Computed values

TiHNF adsorbed on N/Ti-terminated TiN(100) by rev-vdW-DF2 -> Ti–H bond distance in the adsorbate 1.88 Å, Ti–N bond distance in the adsorbate 1.72 Å